{"compound": "Heusler AlNi2Sc", "method": "optB86b-vdW", "remark": "doubtful: it includes the strain energy of another functional's geometry", "formation energy [eV per atom]": -0.65}
{"compound": "Pb2ScLiO6", "space_group": "R3, rhombohedral", "method": "r2SCAN+rVV10", "theoretical max. energy gap near E_F [eV]": 1.546, "theoretical HOMO-LUMO energy gap ΔE_HL [eV]": 1.546}
{"compound": "PdLi2I6", "space_group": "P-31m, trigonal", "system": "atomically thin sheet, 2 layers thick", "method": "rev-vdW-DF2", "energy of cleavage [J m⁻²]": 0.20}
{"compound": "HfNbPd", "space_group": "P4/nmm", "system": "(100) surface, 8.5 Å film", "method": "GGA-PBEsol", "electronic DOS in a window of about ±0.2 eV centered on the Fermi energy [states/eV per atom]": 0.841}
{"compound": "Al12CoFe", "space_group": "Amm2, orthorhombic", "system": "point defect v_{Al} (q = 0) (next to 9 Al and 2 Co), calculated in a cell of 28 atoms", "method": "GGA-PBEsol", "electronic DOS in a window of about ±0.4 eV centered on the Fermi energy [states/eV per atom]": 0.340}
{"compound": "zirconium germanate", "space_group": "I41/a, tetragonal", "system": "(101) surface plane, 13.3 Å slab", "method": "HSE", "theoretical lowest direct band-gap energy E_dir [eV]": 5.326}
{"compound": "SrBa", "space_group": "Fd-3m, cubic", "system": "(001) surface plane, 9.6 Å slab", "method": "r2SCAN+SOC", "surface energy γ [J m⁻²]": 0.34}
{"compound": "AlAu2", "space_group": "Pnma, orthorhombic", "system": "(001) surface plane, 17.7 Å slab", "method": "DFT-LDA", "vacuum work function [eV]": 5.21}
{"compound": "CsLaMnCl6", "space_group": "P312", "system": "Bi substituting for Mn, 1 in 6", "method": "GGA-PBEsol", "net spin magnetic moment per cell [μB]": 26, "maximum site-projected spin moment [μB]": 4.442}
{"compound": "Sc4Pd5Ag", "space_group": "P4/mmm", "method": "GGA-PBEsol", "bulk modulus B [GPa]": 128}
{"compound": "Au4BaAs2", "space_group": "C2/m, monoclinic", "system": "(100) surface plane, 4.0 Å slab", "method": "HISS", "remark": "doubtful: it includes the strain energy of another functional's geometry", "surface energy γ [J m⁻²]": 0.61}
{"compound": "MgCrP2O7", "space_group": "C2", "system": "As substituting for P, 25% As", "method": "GAM", "net spin magnetic moment per cell [μB]": 8.001, "maximum site-projected spin moment [μB]": 3.775}